DFT results

Formula & Symmetry & System & lab value & Method & Remark & Calculated lowest direct bandgap [eV] \\
\hline
tetragonal SnSe2 & I-42d, #122 & - & SnSe2 (CdI2 type, P-3m1): smallest direct gap 1.97 eV (single crystal, 77 K, allowed direct transitions, optical absorption edge) & PBE & - & 1.308 \\
rorisite (CaFCl) & P4/nmm, #129 & +1.2% (100) biaxial strain & - & revPBE & - & 5.771 \\
rhombohedral AlBN2 & R3m, #160 & -2% (0001) biaxial strain & - & HSE06@PBE & - & 5.261 \\
monoclinic HfPtSe4 & P2/m, #10 & - & - & PBE+D3(BJ) & doubtful: the gap is so narrow that the bands may be crossed or inverted & 0.438 \\
novgorodovaite (CaCH2O3Cl) & - & -1.5% equibiaxial strain in (001), other strain components zero & - & HSE06@PBE & - & 5.254 \\
HfZrSn2O8 & C2/m & on the lattice of HfZrTi2O8 & - & PBE & - & 2.685 \\
monoclinic MgCdZnO3 & Cm, #8 & +1% uniaxial strain parallel to [001] & - & PBE & - & 0.885 \\
cubic B4PN3 & P-43m, #215 & - & - & PBE & - & 1.705 \\